DFT results

We ran GGA-PBEsol on the band of the O-H stretch of weakly hydrogen-bonded OH bonded to Si (3 modes per cell) at the reacting site after the step O-MoCl4* + BEt3 → O-MoEtCl3* + BEt2Cl (earlier: MoCl5 binds at O-H and loses Cl as HCl) on α-cristobalite SiO2(101) surface with 4.9 single silanol groups per nm² (1.6 nm² cell) (remark: the product may have lower forms) and found that its bond length averaged over the stretching bonds is 0.981 Å.